Sc3Ru3ZnGa8 (R3m), close pair by r2SCAN+SOC (remark: doubtful: it includes the strain energy of another functional's geometry) => defect–defect interaction energy (negative if attractive) 0.058 eV
Ag3Al5GaLa3Pd3 (P1, no. 1), middle pair by PET-OMat-S (machine-learned potential) => defect–defect interaction energy (negative if attractive) -0.087 eV
AuIn4Pd7 (Cm, no. 8), middle pair by MACE-MPA-0 (machine-learned potential) => defect–defect interaction energy (negative if attractive) 0.103 eV
ScIn5CN5 (P1), close pair by HSE06 (remark: doubtful: it includes the strain energy of another functional's geometry) => defect–defect interaction energy (negative if attractive) -0.278 eV
Y8SbB18 (C2/m), close pair by r²SCAN (remark: doubtful) => defect–defect interaction energy (negative if attractive) 0.026 eV
BiCs3Se8Y3Zn3 (Cmcm, no. 63), far pair by r²SCAN (remark: doubtful: the cell, or its vacuum, may be too small for this result) => defect–defect interaction energy (negative if attractive) -0.392 eV
Al4Pt7Sn (Cm, no. 8), far pair by CHGNet 0.3.0 (machine-learned potential) => defect–defect interaction energy (negative if attractive) 0.249 eV
Mo2SSe7TiW (P1, no. 1), middle pair by r2SCAN+D3(BJ) (remark: doubtful: the reference from which the result counts may be unsound) => defect–defect interaction energy (negative if attractive) 0.067 eV
IS8Se18 (P1, no. 1), close pair by r2SCAN+D3(BJ) => defect–defect interaction energy (negative if attractive) -1.036 eV
C3Ge11InSn3 (P1, no. 1), middle pair by HSE03 (remark: doubtful: it includes the strain energy of another functional's geometry) => defect–defect interaction energy (negative if attractive) -1.010 eV
Ag2Au3Cu12Zn10 (Fmm2, no. 42), middle pair by PBEsol (remark: doubtful) => defect–defect interaction energy (negative if attractive) -0.100 eV
Cd9Hg6Se13Te2 (Cm, no. 8), close pair by AM05 (remark: doubtful: it includes the strain energy of another functional's geometry) => defect–defect interaction energy (negative if attractive) -0.055 eV
Al2Fe25 (R-3m, no. 166), far pair by LDA (remark: doubtful: it includes the strain energy of another functional's geometry) => defect–defect interaction energy (negative if attractive) -11.28 eV
C4PSi27 (P1, no. 1), middle pair by GFN1-xTB (tight binding) (remark: doubtful: it includes the strain energy of another functional's geometry) => defect–defect interaction energy (negative if attractive) 0.276 eV
Ga9Al6P3As10Te2 (P1), close pair by BEEF-vdW (remark: doubtful: it includes the strain energy of another functional's geometry) => defect–defect interaction energy (negative if attractive) 0.232 eV
InGa5AlSb7 (Cm), far pair by r²SCAN => defect–defect interaction energy (negative if attractive) -0.019 eV